Calculated properties

Compound & Symmetry & System & Functional & Result \\
\hline
Sc2RuSi2 & C2/m & - & r²SCAN & density 4.79 g/cm³; energy above competing phases 2 meV/atom; cohesive energy 5.67 eV/atom; states at Fermi level 0.55 per eV per atom \\
Cu4HfTe4 & I-42m & temperature: 300 & PET-OMAD, anharmonic (SCPH), on a structure that the potential relaxed and DFT didn't & lowest static frequency in the superlattice at 300 K by SCPH in a learned potential 24 cm⁻¹; static frequency of the softest mode that doubles the cell at 300 K by SCPH in a learned potential 33 cm⁻¹; static frequency of the lowest optical mode at Γ, if it's polar, at 300 K by SCPH in a learned potential 54 cm⁻¹; anharmonicity σ, with zero-point motion, at 300 K by SCPH in a learned potential 0.27; vibrational free energy at 300 K by SCPH in a learned potential -47.6 meV per atom; temperature from which it is stable by SCPH in a learned potential 0.0 K \\
Fe8Al & I4/mmm & - & r²SCAN & density 7.34 g/cm³; energy above competing phases 28 meV/atom; cohesive energy 4.61 eV/atom; states at Fermi level 0.62 per eV per atom \\
Mg2Al3CrS8 & R-3m & - & r²SCAN & free path beyond which half of the heat is carried at 300 K by the Boltzmann equation in r2SCAN 85.2 nm; share of the heat-carrying phonons' scattering that is by four-phonon collisions in r2SCAN at 300 K 4.14 % \\
Ti3Ir2In3 & P-62m & - & r²SCAN & computed band gap 0.0 eV \\
CdSnGeAsP & P1 & - & HSEsol & net magnetic moment 0.0 μB per atom \\
chalcopyrite silver aluminium telluride & - & - & B3LYP & formation energy -0.6 eV per atom \\
CaNi2Ge2 & I4/mmm & - & r²SCAN+rVV10 & shear modulus 47 GPa; Young's modulus 122 GPa \\
Cr5O12 & Pbcn & - & derived from displacements and Berry phases for the dielectric response (r²SCAN+U) & mean frequency of the polar vibrations 425 cm⁻¹ \\
trirutile V2WO6 & - & - & r²SCAN+U & shear modulus 100 GPa; Young's modulus 261 GPa \\
SrZnOTe & P6_3mc & temperature: 300, mass of: Sr, mass: 177.0 & Boltzmann equation in r²SCAN, with Sr's mass set to 177 & share of the lattice thermal conductivity that is tunnelling between modes at 300 K by the Boltzmann equation in r2SCAN, with one element's mass changed 1.18 %; share of the heat-carrying phonons' scattering that is by four-phonon collisions at 300 K by the Boltzmann equation in r2SCAN, with one element's mass changed 13.5 %; free path beyond which half of the heat is carried at 300 K by the Boltzmann equation in r2SCAN, with one element's mass changed 24.1 nm; lattice thermal conductivity along a at 300 K by the Boltzmann equation in r2SCAN, with one element's mass changed 5.54 W/(m K); lattice thermal conductivity along b at 300 K by the Boltzmann equation in r2SCAN, with one element's mass changed 5.54 W/(m K); lattice thermal conductivity along c at 300 K by the Boltzmann equation in r2SCAN, with one element's mass changed 2.16 W/(m K) \\
YPt2In & P6_3/mmc & (10-10)-oriented surface & r²SCAN & surface energy 1.4 J/m² \\
half-Heusler HfNiSn & F-43m & (210) surface, no spin & r²SCAN & surface energy 2.2 J/m² \\
perovskite thulium orthochromite & - & - & r²SCAN+U & free path beyond which half of the heat is carried at 300 K by the Boltzmann equation in r2SCAN+U 86.3 nm; share of the heat-carrying phonons' scattering that is by four-phonon collisions at 300 K by the Boltzmann equation in r2SCAN+U 10.3 % \\
Bi2MgSnO6 & P2_1/c & (0 1 0)-oriented surface & r²SCAN+rVV10 & surface energy 1.1 J/m² \\
hafnium tungstate & C2/m & temperature: 300, mass of: W, mass: 96.0 & Boltzmann equation in r²SCAN+rVV10, with W's mass set to 96 & share of the lattice thermal conductivity that is tunnelling between modes at 300 K by the Boltzmann equation in r2SCAN, with one element's mass changed 9.55 %; share of the heat-carrying phonons' scattering that is by four-phonon collisions at 300 K by the Boltzmann equation in r2SCAN, with one element's mass changed 13.1 %; free path beyond which half of the heat is carried at 300 K by the Boltzmann equation in r2SCAN, with one element's mass changed 21.2 nm; lattice thermal conductivity along a at 300 K by the Boltzmann equation in r2SCAN, with one element's mass changed 4.06 W/(m K); lattice thermal conductivity along b at 300 K by the Boltzmann equation in r2SCAN, with one element's mass changed 4.65 W/(m K); lattice thermal conductivity along c at 300 K by the Boltzmann equation in r2SCAN, with one element's mass changed 2.14 W/(m K) \\
W2Si & I4/mcm & - & optB86b-vdW & volume 14 Å³ per atom \\
ZrCu7Al5 & Imm2 & - & isotropic Eliashberg theory in r²SCAN & superconducting temperature by isotropic Eliashberg theory 0.0 K \\
K2NiF4-type Sr2MnO4 & - & - & r²SCAN+U & net magnetic moment 0.0 μB per atom \\
CdZn2O3 & Cc & temperature: 300, mass of: O, mass: 48.0 & Boltzmann equation in r²SCAN, with O's mass set to 48 & mean lattice thermal conductivity at 300 K by the Boltzmann equation in r2SCAN, with one element's mass changed 7.86 W/(m K); lattice thermal conductivity in its best direction at 300 K by the Boltzmann equation in r2SCAN, with one element's mass changed 8.48 W/(m K); lattice thermal conductivity in its worst direction at 300 K by the Boltzmann equation in r2SCAN, with one element's mass changed 7.09 W/(m K); ratio of the best direction's lattice thermal conductivity to the worst's at 300 K by the Boltzmann equation in r2SCAN, with one element's mass changed 1.20; mean lattice thermal conductivity with one isotope of each element at 300 K by the Boltzmann equation in r2SCAN, with one element's mass changed 8.00 W/(m K); mean width of the phonons, as a share of their frequency, at 300 K by the Boltzmann equation in r2SCAN, with one element's mass changed 1.31 % \\
Zr4AuIn3 & P4/mmm & (103) surface & r²SCAN+rVV10 & surface energy 1.7 J/m² \\
Y8InS4 & I4/m & - & r²SCAN & formation energy -1.5 eV per atom \\
CsSmMnSe3 & Cmcm & - & r²SCAN+rVV10 & free path beyond which half of the heat is carried at 300 K by the Boltzmann equation in r2SCAN 12.5 nm; share of the heat-carrying phonons' scattering that is by four-phonon collisions at 300 K by the Boltzmann equation in r2SCAN 13.6 % \\
TmVO3 & Pnma & - & r²SCAN & formation energy -3.4 eV per atom \\